First-principles data

Calculations on YRhGe2 (Immm) with the RPA on formation and cohesion (on r2SCAN's orbitals) yield an atomisation energy per atom within the random phase approximation (RPA) of 5.29 eV per atom and a ΔE_f^RPA of -0.87 eV per atom.

With the RPA on formation and cohesion (on r2SCAN's orbitals), we obtain for H4HfNb2 (I41/a) an atomisation energy per atom within the random phase approximation (RPA) of 4.46 eV per atom and a ΔE_f^RPA of -0.24 eV per atom.

Calculations on PbSiF6 (R-3m) with the RPA on formation and cohesion (on r2SCAN's orbitals) yield an atomisation energy per atom within the random phase approximation (RPA) of 4.55 eV per atom and a ΔE_f^RPA of -3.07 eV per atom.

Calculations on MnNi4Y (F-43m) with the RPA on formation and cohesion (on r2SCAN's orbitals) yield an atomisation energy per atom within the random phase approximation (RPA) of 4.30 eV per atom.

As measured, BeS (F-43m) has a cohesive energy of 824 kJ/mol (heats of formation) and a formation enthalpy of -233.9 kJ/mol (298 K). With the RPA on formation and cohesion (on r2SCAN's orbitals), we obtain for B3 beryllium sulphide an atomisation energy per atom within the random phase approximation (RPA) of 4.29 eV per atom and a ΔE_f^RPA of -1.33 eV per atom.

Measurements on CdSe (P63mc) find a cohesive energy of 484 kJ/mol, or 2.51 eV per atom (heats of formation) and a formation enthalpy of -136.1 kJ/mol (298 K). With the RPA on formation and cohesion (on r2SCAN's orbitals), we obtain for wurtzite cadmium selenide (P63mc) an atomisation energy per atom within the random phase approximation (RPA) of 2.42 eV per atom and a ΔE_f^RPA of -0.73 eV per atom.

Calculations on LiMgPO4 (Pnma) with the RPA on formation and cohesion (on r2SCAN's orbitals) yield an atomisation energy per atom within the random phase approximation (RPA) of 5.08 eV per atom and a ΔE_f^RPA of -2.80 eV per atom.

With the RPA on formation and cohesion (on r2SCAN's orbitals), we obtain for IrSn2 (Fm-3m) an atomisation energy per atom within the random phase approximation (RPA) of 4.96 eV per atom.